crystal & symmetry & theory & crystallographic density D$_x$ [g/cm^3] & mean nearest-neighbour (NN) spacing [Å] & cell parameter a [Å] & mean distance d$_{avg}$ of the 4 nearest atoms from the V site [Å] \\
\hline
VRhTe & F-43m & PBEsol & 8.376 & 2.627 & 6.066 & 2.627 \\